Simulation summary

adsorbed aniline on the bare (110) face of GaP, coverage 0.80 per nm², intact / r2SCAN+rVV10 / net Bader charge on the adsorbate: 0.09 e / vacuum level shift on adsorption: -0.71 eV